## C2H5(a) → C2H4(a) + H(a) on NiAl(110)-Al/Ni
harmonic transition-state theory on r²SCAN+rVV10//rev-vdW-DF2 results
remark: the same calculation in rev-vdW-DF2 missed its lab check on barriers
log10 of the forward rate constant in s⁻¹ (200 °C): 6.7
log10 of the forward rate constant in s⁻¹ (300 °C): 7.7
log10 of the forward rate constant in s⁻¹ (400 °C): 8.4
log10 of the backward rate constant in s⁻¹ (300 °C, per site at unit coverages): 5.8

## OH- and NH-terminated β-Si3N4(0001) (6.0 OH/nm², 6.0 NH/nm²), reaction O-H* + Mo(C6H6)2 → O-Mo(C6H6)(C6H6·H)*, 1.50 nm² periodic slab, gas held at 10 Pa
transition-state theory on HSE06-D3(BJ)//r²SCAN+rVV10 results
remark: r2SCAN+rVV10 missed its lab check on sticking probabilities; a lower path may exist; a structure isn't fully relaxed; the product can fall back, so it assumes a further step that takes 1 s; the slab has a lower form
log10 of the net rate per site in s⁻¹, ignoring competing reactions (150 °C): -13.4
log10 of the net rate per site in s⁻¹, ignoring competing reactions (250 °C): -13.4
log10 of the net rate per site in s⁻¹, ignoring competing reactions (350 °C): -13.5
log10 of the net rate per site in s⁻¹, ignoring competing reactions (450 °C): -13.5

## CaCu5-type YCu5
r²SCAN+SOC + Boltzmann transport results
remark: the same calculation in r2SCAN missed its lab check
phonon-limited resistivity at 673 K (along a): 30.7 μΩ cm
phonon-limited resistivity at 673 K (along c): 13.8 μΩ cm
phonon-limited resistivity at 673 K (averaged over directions): 21.8 μΩ cm

## gas-phase reaction HfCl3(NEtMe) → HfCl2(NEtMe) + Cl
a collision-limit estimate on ωB97M-V//PBE0-D3(BJ) results
remark: not checked against measurements
log10 of an upper bound on the high-pressure rate constant in s⁻¹ (200 °C): -40.1
log10 of an upper bound on the high-pressure rate constant in s⁻¹ (300 °C): -30.1
log10 of an upper bound on the high-pressure rate constant in s⁻¹ (400 °C): -23.2

## Pca2₁ HfO2 with Y on 6.25% and Ta on 6.25% of the cation sites, film orientation (001), biaxial strain +2%, alloy model: one Hf28Y2Ta2O64 SQS, domain state: single, tensor axes: 1 = long axis, 3 = P direction from the fluorite reference
r²SCAN+rVV10 results
remark: not checked against measurements
elastic constant C11: 250 GPa
elastic constant C22: 376 GPa
elastic constant C33: 360 GPa
elastic constant C23: 109 GPa
elastic constant C13: 67 GPa
elastic constant C12: 75 GPa

## Si32C16O48H32 model of organosilicate glass (SiCOH) in which one bridge in four is CH2, reaction Si-C + HF → Si-F + H-C of one molecule with one Si-C bond, single typical site prior to adsorption: bond length 1.86 Å, Si to be attacked with 2 O and 2 C neighbors, departing C with 2 H and 2 Si neighbors at 108°, 110° and 118° to the bond
r²SCAN+rVV10 results
remark: the glass is a bond-switching model
Bader charge of the attacked Si: 3.04 e
Bader charge of the leaving C: -1.41 e

## clean Mo(110) surface, tetrakis(dimethylamido)hafnium adsorbed on a full inhibitor layer of butanethiol (bound by BuSH → C4H9S* + ½ H2; 5.9 per nm²), less one molecule per cell,, 1.54 nm² surface unit cell
transition-state theory on optB88-vdW//r²SCAN+rVV10 results
remark: not checked against measurements; with estimated vibrations
log10 of the rate constant of molecular desorption in s⁻¹ (150 °C): 10.9
log10 of the rate constant of molecular desorption in s⁻¹ (250 °C): 12.5

## surface step N2H4* + F* → NH2NH* + HF* on an Ir(111) slab carrying 7.8 preadsorbed F atoms per nm², 1.03 nm² surface supercell
rev-vdW-DF2 results
remark: this method missed its lab check on clean surfaces' barriers
energy of the transition state less that on the clean surface, both relative to the gas: -1.37 eV

## hexagonal AuSn intermetallic (space group P6_3/mmc), slip by 1/3[2-1-10] on (01-12), cut between adjacent atomic planes with a spacing of 1.50 Å
LDA on r²SCAN geometries results
remark: not checked against measurements
unstable stacking fault energy (relaxed only along the normal): 722 mJ/m²

## a free-standing (111) film of 5 cation layers cut from monoclinic (P21/c) HfO2, with 3 NH3 taken up on each face per 49 Å² cell
r²SCAN+rVV10 results
remark: not checked against measurements
spacing between cation layers 1 and 2 (counted from the surface, mean of both faces): 2.810 Å
spacing between cation layers 2 and 3 (counted from the surface, mean of both faces): 2.816 Å

## reaction CCHC* → CHC* + C* on Rh(111) precovered with 4.0 CO per nm², 1.01 nm² surface supercell
RPBE//rev-vdW-DF2 results
activation barrier from the adsorbed reactant: 1.36 eV
reverse activation barrier from the separately adsorbed products: 1.00 eV
energy of the transition state less that on the clean surface, both relative to the gas: 0.22 eV

## gas-phase dissociative ionization e⁻ + iPrCpH → C7H9⁺ (SMILES C[CH]C1=CC=CC1) + CH3 + 2 e⁻, parent molecule: 1-isopropylcyclopentadiene
B2GP-PLYP-D3(BJ)//ωB97X-D3(BJ) results
remark: this method's mean absolute error is over its lab check's limit
thermochemical threshold energy at 0 K: 9.25 eV